First-principles data

Ir3PtAl4 (space group P4/mmm), (110) surface, 10.3 Å film / r2SCAN+SOC (remark: doubtful: it includes the strain energy of another functional's geometry) / surface formation energy: 2.1 J/m^2
Ge2 Pb4 Se5 Te1 (space group C2/m, No. 12) / DFT (r2SCAN) (remark: doubtful) / hole effective mass (harmonic mean over directions): 0.104 m_e
Ti5Ta3C4 (space group R3m), Sc substituting for Ti (site 1 of 3), 1 in 20 / DFT (r2SCAN) / DOS near E_F (about ±0.4 eV): 0.578 states/eV per atom
K2 O6 Sn1 Ta1 (space group Fm-3m, No. 225) / DFT (LDA) / DOS near E_F (about ±0.4 eV): 0.495 states/eV per atom
GdPd2In (space group Fm-3m), (110) surface, 4.8 Å film / DFT (PBEsol) / spin polarisation in the vicinity of the Fermi level: -53.48 % / maximum local spin moment: 6.904 μ_B
CaRh2B2 (space group Fddd), (010) surface, 6.9 Å film / r2SCAN+SOC / surface formation energy: 1.8 J/m^2
ZrIr2In (space group I4/mmm), Sn substituting for In, 1 in 8 / BLYP / DOS near E_F (about ±0.4 eV): 0.279 states/eV per atom
monoclinic aluminium niobate, (110) surface, 3.6 Å film / hybrid DFT (HSE06) / E_vac − E_CBM: 2.9 eV
Ba1 Bi1 Cl1 Sr1 (space group Cm, No. 8) / rev-vdW-DF2 (remark: doubtful) / m_e*: 0.18 m_e
Al5 As1 Te4 (space group Immm, No. 71) / DFT (LDA) / mean atomic volume: 23 A^3/atom
A15 triniobium aluminide (space group Pm-3n, No. 223), Re replacing Nb, 1 in 24 / GAM / DOS near E_F (about ±0.4 eV): 1.251 states/eV per atom
CoCuSn2 (space group P-6m2), (11-20) surface, 8.0 Å film / DFT (PBEsol) / net magnetic moment μ: 0.1 μB per atom
alpha-niobium subcarbide (space group Pnma, No. 62), B replacing C, 1 in 8 / DFT (r2SCAN) / DOS near E_F (about ±0.4 eV): 0.512 states/eV per atom
C4 Hf1 Si2 Ta1 (space group P3m1, No. 156), (11-20) surface, 6.5 Å film / hybrid DFT (HSE06) / E_vac − E_CBM: 3.0 eV
W2MoS4Te2 (space group Cm), sheet, 1 layer / PET-OMat-S+D3(BJ) (machine-learned potential) / formation energy from the elements: -0.6 eV/atom
Fe1 Ga8 Ir4 Mn1 (space group C2/m, No. 12) / hybrid DFT (HSE06) / net magnetic moment μ: 0.4 μB per atom
Re1 S1 Te1 (space group F-43m, No. 216), Sn replacing Re, 1 in 16 / rev-vdW-DF2 (remark: doubtful: the moment doesn't fit the electron count, so bands are partly filled on this k-mesh) / theoretical gap between the highest occupied and lowest unoccupied levels: 0.000 eV
Al2 Rh1 Ta1 (space group P4/mmm, No. 123), (110) surface, 12.4 Å film / HSEsol (remark: doubtful: it includes the strain energy of another functional's geometry) / surface formation energy: 2.4 J/m^2
Cu2 Rh1 (space group P-3m1, No. 164), (0001) surface, 18.8 Å film / DFT (r2SCAN) / surface formation energy: 1.8 J/m^2
Au1 Ni3 Sn6 (space group R-3m, No. 166), (11-20) surface, 4.3 Å film / v2-sregTM / work function Φ: 4.4 eV
Au1 Ba2 F2 Te2 (space group P-4m2, No. 115), neutral vacancy on the F sublattice (site 2 of 2), 28-atom cell / r2SCAN+SOC / DOS near E_F (about ±0.4 eV): 0.387 states/eV per atom
La1 Mg2 Y2 (space group Cmcm, No. 63), (001) surface, 11.0 Å film / vdW-DF-C09 / DOS near E_F (about ±0.2 eV): 1.300 states/eV per atom
Cd2 Pb1 S1 Te2 (space group P3m1, No. 156) / hybrid DFT (HSE06) / theoretical min. direct gap: 2.059 eV
Cu2GeO3 (space group Cc), (010) surface, 15.9 Å film / r2SCAN+D3(BJ) (remark: doubtful: the cells may differ in a second way, such as a distortion that only some of them made, so their differences needn't come from the stated change) / surface formation energy: 0.9 J/m^2